MnSnO3 (R3c)
functional: r2SCAN+U shifted to the HSE06 gap
no(589 nm): 2.14
nc(589 nm): 2.03